First-principles data

Calculations on the (010) surface of LiAl16Te8S16 in Cm, No. 8 with r2SCAN (remark: perhaps lowered by a distortion) yield a surface energy of 0.75 J/m^2.

With the study of adsorption in HSE06+D4 (starting from r2SCAN+rVV10's structures), we obtain for the (001) surface of InTh5Te4 in P2/m (remark: on one of two sides that nearly tie) an adsorption energy ΔE_C calculated with HSE06+D4 of 2.84 eV.

With r2SCAN, we obtain for CdGa2GeN4 in I-42m, No. 121 a total magnetic moment per atom of 0.00 μB per atom.

Calculations on Ba2TaSbO6 in R3, No. 146 with r2SCAN yield a shear modulus μ of 32 GPa and a Young's modulus of elasticity of 81 GPa.

With GW (G0W0@HSE06), we obtain for sulfur dioxide in Aea2, No. 41 (start: HSE06) a calculated VBM–CBM gap of 6.94 eV.

With r2SCAN, we obtain for Na5TlC12(BH4)2 in P-3m1, No. 164 a B_0 of 66 GPa.

With r2SCAN, we obtain for the (10-2) surface of Ti2GeSeS4 in P21/m a work function φ of 5.08 eV.

With HSE06, we obtain for CsRbInGaO4 in I-4, No. 82 a formation energy per atom of -1.66 eV per atom.

Calculations on the (110) surface of Sr3WN4 in Pmn21 with r2SCAN yield a VBM depth below vacuum of 2.24 eV.

With r2SCAN+rVV10, we obtain for tungsten difluoride dioxide in R3c, No. 161 a formation energy per atom of -2.60 eV per atom.

With HSE06, we obtain for Cu3MnS4 in P-43m, No. 215 a calculated E_g (direct) of 0.82 eV.

Calculations on Mg2Ge3O8 in P4332 with HSE06 yield a calculated VBM–CBM gap of 5.41 eV.